Within PBEsol on HSE06 geometries, a H interstitial neighboring a substitutional Zr impurity at the Hf site in baddeleyite-type hafnium oxide (charge 0, spin 1/2, about C1 symmetry, nucleus: Hf with 7 O at 2.05 to 2.25 Å, 3.34 Å from the atom with the most spin) (remark: hardly checked against measurements for such a metal; this charge is never the stable one; the isotropic part lacks core polarization) is found to have an isotropic ¹⁷⁷Hf hyperfine coupling a of 13.8 MHz and an axial ¹⁷⁷Hf hyperfine coupling b (A∥ = a + 2b) of -0.85 MHz.